According to PBEsol, In3P2As [P3m1] has a lattice constant a of 4.206 Å and a lattice constant c of 10.30 Å. According to PBEsol, a $\mathrm{Cd_{Sn}}$ center in ζ′-SnAu$_5$ (site fraction 1/4) has a lattice constant a of 5.051 Å, a lattice constant c of 14.45 Å, a mean distance from the doped site to its 12 nearest neighbours of 2.916 Å and a change in volume per atom of -0.628 %. According to PBEsol, Ga$_{14}$In$_2$As$_{15}$Se [No. 1] has a lattice constant a of 7.762 Å, a lattice constant b of 8.135 Å and a lattice constant c of 12.55 Å. According to PBE, Ni$_3$RuSi$_8$ [No. 65] has a lattice constant a of 7.814 Å, a lattice constant b of 10.96 Å and a lattice constant c of 3.880 Å. According to PBEsol, a (10-10) film of MgO (about 12 Å thick) has a lattice constant a of 3.494 Å, a lattice constant b of 4.194 Å, a mean distance to the nearest neighbour of 1.996 Å and a height between the outermost atoms of 10.04 Å. At the r2SCAN level, Hf4ZrTi2IrSi8 [Pm] shows a lattice constant a of 6.635 Å, a lattice constant b of 3.779 Å, a lattice constant c of 10.22 Å and a β of the conventional cell of 90.59 °. At the PBE+D3(BJ) level, a $\mathrm{N_{O}}$ center (site 1 of 3) in selenium dioxide (SeO$_2$) [No. 26] (site fraction 1/16) shows a lattice constant a of 5.137 Å, a lattice constant b of 4.496 Å, a lattice constant c of 7.685 Å, a mean distance from the doped site to its nearest neighbour of 1.736 Å and a change in volume per atom of 0.294 %. According to PBEsol, Mg2Zn2S3Se [P3m1] has a lattice constant a of 3.939 Å and a lattice constant c of 12.90 Å. In the lab, CuPt (R-3m) shows a = 2.7, c = 12.9 Å (L1_1 (rhombohedral, ordered)). In the lab, CuPt (hongshiite, R-3m) shows a density of 15.75 g/cm³. At the PBEsol level, L11 CuPt [No. 166] shows a lattice constant a of 2.699 Å, a lattice constant c of 12.80 Å, a density of 15.95 g/cm³, a mean distance to the nearest neighbour of 2.642 Å and a shortest distance between two atoms of 2.642 Å. At the PBE+D3(BJ) level, a $\mathrm{Au_{Cu}}$ center in tolbachite (copper(II) chloride) [No. 12] (16.7% Au-doped) shows a lattice constant a of 7.039 Å, a lattice constant b of 3.342 Å, a lattice constant c of 6.700 Å, a mean distance from the doped site to its 4 nearest neighbours of 2.337 Å and a change in volume per atom of 3.265 %. As measured, SnO (P4/nmm) has a = 3.796 Å (litharge type (B10)) and a density of 6.45 g/cm³ (given as specific gravity). At the rev-vdW-DF2 level, romarchite (tin monoxide) shows a lattice constant a of 3.846 Å, a lattice constant c of 4.845 Å, a density of 6.243 g/cm³, a mean distance to the nearest neighbour of 2.246 Å and a mean spacing of the layers of 4.845 Å. According to PBE, Ge substituting for P in Na3PSe4 [P-421c] (1 in 4) has a lattice constant a of 7.377 Å, a lattice constant c of 7.429 Å, a mean distance from the doped site to its 4 nearest neighbours of 2.387 Å and a change in volume per atom of 0.030 %.